Ti₃AgAl₄ in P2/m; DFT (PBEsol); bulk elastic modulus: 118 GPa
KLi₂As in Pmmn; AM05; bulk elastic modulus: 20 GPa
Mo₃Se₃STe₂ in Cm; r2SCAN+rVV10; bulk elastic modulus: 46 GPa
La₂AlSi in P2₁/m; PET-MAD-S 1.6 (machine-learned potential); bulk elastic modulus: 50 GPa
CsTiTeSe in Cc; r2SCAN meta-GGA; bulk elastic modulus: 13 GPa
YLuInSc₃Pd₆ in Imm2; DFT (PBEsol); bulk elastic modulus: 118 GPa
MgCd2SSe2 in Imm2; PET-MAD-S 1.6 (machine-learned potential); bulk elastic modulus: 52 GPa
Mn3Fe2Co2 in R-3m; DFT (PBEsol); bulk elastic modulus: 308 GPa
Ni₂AgIn₂ in P3̄m1; DFT (PBEsol); bulk elastic modulus: 115 GPa
Fe₇GaAl₄ in P3̄m1; PET-OMat-S (machine-learned potential); bulk elastic modulus: 119 GPa
Cr2Pd2Ag3Au in Fmmm; DFT (PBEsol); bulk elastic modulus: 146 GPa
BaCaAg₂Zn₂ in P3̄m1; SevenNet-l3i5 (machine-learned potential); bulk elastic modulus: 41 GPa